{"formula": "Zr6PtAg", "sg": "Pm-3", "xc": "DFT-PBEsol", "lowest zone-center optical phonon frequency (negative if imaginary) [cm^-1]": 92.27, "total EPC strength λ": 0.864, "300 K electron mean free path [nm]": 1.914}
{"formula": "InB4Sb5", "sg": "Imm2", "xc": "SevenNet-0 (machine-learned potential)", "lowest zone-center optical phonon frequency (negative if imaginary) [cm^-1]": 42.73}
{"formula": "SiSSe", "sg": "Ima2", "case": "+2% equibiaxial strain in (010), other strain components zero", "xc": "rVV10", "remark": "doubtful: it relaxed to a cell whose proportions differ from the given one's by over 8%", "lowest zone-center optical phonon frequency (negative if imaginary) [cm^-1]": 59.23}
{"formula": "Ga5N2As3", "sg": "R3m", "case": "under an applied pressure of 3 GPa", "xc": "DFT (r2SCAN)", "lowest zone-center optical phonon frequency (negative if imaginary) [cm^-1]": 47.52}
{"formula": "Y3TaO7", "sg": "Cmcm", "xc": "DFT (r2SCAN)", "lowest zone-center optical phonon frequency (negative if imaginary) [cm^-1]": -68.49, "one-third of the trace of the high-frequency dielectric tensor": 4.244, "polarization-averaged long-wavelength refractive index": 2.060}
{"formula": "NaHClBr", "sg": "Cm", "xc": "r²SCAN+D3(BJ)", "lowest zone-center optical phonon frequency (negative if imaginary) [cm^-1]": 76.34, "one-third of the trace of the high-frequency dielectric tensor": 2.493, "polarization-averaged long-wavelength refractive index": 1.579}
{"formula": "CuGa3P2Te2", "sg": "P-4m2", "xc": "DFT-PBEsol", "lowest zone-center optical phonon frequency (negative if imaginary) [cm^-1]": 45.75}
{"formula": "Ba2LuPO6", "sg": "Fm-3m", "case": "-0.8% biaxial strain in the (001) plane", "xc": "optPBE-vdW", "lowest zone-center optical phonon frequency (negative if imaginary) [cm^-1]": 135.1}
{"formula": "NbV2C", "sg": "Cmcm", "xc": "hybrid DFT (HSE06)", "lowest zone-center optical phonon frequency (negative if imaginary) [cm^-1]": 180.1}
{"formula": "Mn3Fe2", "sg": "P4/mmm", "xc": "DFT (r2SCAN)", "remark": "doubtful: it relaxed to a cell whose proportions differ from the given one's by over 8%", "lowest zone-center optical phonon frequency (negative if imaginary) [cm^-1]": 75.77}
{"formula": "ordered K3AuI0.5Br1.5", "sg": "C2", "xc": "hybrid DFT (HSE06)", "lowest zone-center optical phonon frequency (negative if imaginary) [cm^-1]": 33.05}
{"formula": "Li2CdI4", "sg": "Cmmm", "xc": "DFT (r2SCAN)", "lowest zone-center optical phonon frequency (negative if imaginary) [cm^-1]": 44.02, "one-third of the trace of the high-frequency dielectric tensor": 4.168, "polarization-averaged long-wavelength refractive index": 2.042}
{"formula": "Zr3SSe5", "sg": "P3m1", "case": "under an applied pressure of 2 GPa", "xc": "rVV10", "lowest zone-center optical phonon frequency (negative if imaginary) [cm^-1]": 27.71}
{"formula": "Cd4Hg2Se2TeS3", "sg": "C2", "xc": "PET-MAD-S 1.6 (machine-learned potential)", "lowest zone-center optical phonon frequency (negative if imaginary) [cm^-1]": 14.75}
{"formula": "La3Zn2Ge", "sg": "Cmmm", "xc": "DFT-PBEsol", "lowest zone-center optical phonon frequency (negative if imaginary) [cm^-1]": 26.57, "total EPC strength λ": 0.952, "300 K electron mean free path [nm]": 2.069}
{"formula": "ordered Sc0.5Al0.5N", "sg": "P3m1", "case": "under an applied pressure of 5 GPa", "xc": "DFT-PBEsol", "lowest zone-center optical phonon frequency (negative if imaginary) [cm^-1]": 214.8, "mean κ_lat (T = 300 K) [W m-1 K-1]": 72.72, "in-plane (⊥ c) lattice thermal conductivity at 300 K [W m-1 K-1]": 77.21, "c-axis κ_lat at 300 K [W m-1 K-1]": 63.73, "orientation-averaged phonon thermal conductivity at 300 K for isotopically pure material [W m-1 K-1]": 72.75}